crystal; space group; system; method; remark; result
bixbyite In2O3; Ia-3; Na on In's site, C2-symmetric In site, neutral, 1e20 defects/cm³; PBEsol (partly with r²SCAN force constants) + T-matrix and Boltzmann transport; the same calculation in r2SCAN missed its lab check; "reduction of the lattice thermal conductivity at 300 K 20 %; added thermal resistivity at 300 K 20 m K/kW"
GaSb; F-43m, No. 216; glide on (111) with slip vector 1/6[11-2], glide set, electron-doped to 10×10²⁰ e⁻/cm³; r2SCAN; not checked against measurements; "unstable stacking fault energy (relaxed only along the normal) 1109 mJ/m²; fraction of the slip at the energy's maximum (relaxed only along the normal) 0.5; greatest restoring stress (relaxed only along the normal) 14.59 GPa; fault energy after the whole slip (relaxed only along the normal) 42.8 mJ/m²"